When AuHf$_2$ in #194 is calculated with r2SCAN, the shear modulus G is 41 GPa and the Young's modulus (Y) is 110 GPa.